At the rVV10 level, triclinic SnPt3S4Se2Te2 (P1, no. 1) shows an average volume per atom of 22.8 Å³ per atom.

According to PBEsol, orthorhombic TiO2 (Pna21, no. 33) (-2% axial strain in the [010] direction) (remark: without LO-TO splitting) has a maximum zone-center phonon frequency (no LO-TO splitting) of 996 cm^-1. As measured, unstrained TiO2 (rutile, P42/mnm) has a highest zone-centre phonon of 826 cm⁻¹ (single crystal, B2g mode).

According to PBEsol, trigonal Pb3HgSe2Te2 (P3m1, no. 156) has an enthalpy of formation of -0.21 eV per atom.

According to r²SCAN+D3(BJ)-ATM, K2Ca2BiAs (P4mm) has a m_e* of 0.23 m_e.

According to PBEsol, orthorhombic CaGeF4 (Amm2, no. 38) has an a of 5.403 Å, a b of 5.484 Å, a c of 5.595 Å, a calculated density of 3.781 g/cm³ and a mean nearest-neighbour distance of 2.172 Å.

According to LDA, CdIn4Bi4S (R3m) (remark: doubtful: it includes the strain energy of another functional's geometry) has an enthalpy of formation of -0.02 eV per atom.

According to SCAN, monoclinic Hf2TiTe3H6 (Cm, no. 8) (remark: doubtful: it includes the strain energy of another functional's geometry) has an enthalpy of formation of -0.51 eV per atom.

At the HSE06 level, tetragonal ScZr2Si (I-4m2, no. 119) (in the unit cell of ScZr2Al) shows a density of states within about 0.2 eV of the Fermi energy of 0.887 states/eV per atom and a Fermi-surface average of v_F of 2.822 10⁵ m/s.